{"compound": "GeF2", "space_group": "Pnma", "method": "r2SCAN+D4", "density ρ [g/cm^3]": 3.88, "formation energy ΔEcp relative to the most competing phases [meV per atom]": 16, "experiment": "GeF2 (orthorhombic, P212121): density 3.64 g/cm³ (298 K)"}